bare Pt(111), reaction Hf(OtBu)4 → C16H35HfO4* + H* (by C-H scission; Hf(OtBu)4 = tetrakis(tert-butoxo)hafnium), 1.67 nm² cell
functional: r2SCAN+rVV10
remark: not checked against measurements; its electronic state is in doubt
energy change of reaction from isolated reactants to adsorbed products: -2.94 eV

the reaction TiH(N(CH3)2)2Cl* → Ti(N(CH3)2)2Cl* + H* on Al-terminated Al3Ti(110)
functional: r2SCAN+rVV10//rev-vdW-DF2
remark: this method puts whole depositions too far uphill
energy of reaction with all species adsorbed separately: 0.29 eV